Simulation summary

formula & space group & system & method & remark & result \\
\hline
AgPd$_{3}$Hf$_{2}$ & P4mm & - & PET-OMat-S (machine-learned potential) & without LO-TO splitting & highest zone-center phonon frequency 178 cm-1 \\
CdZn3O4 & P-4m2 & +0.5% uniaxial strain along [001] & MACE-MPA-0 (machine-learned potential) & - & lowest optical phonon at the zone centre (negative if imaginary) 66.06 cm⁻¹ \\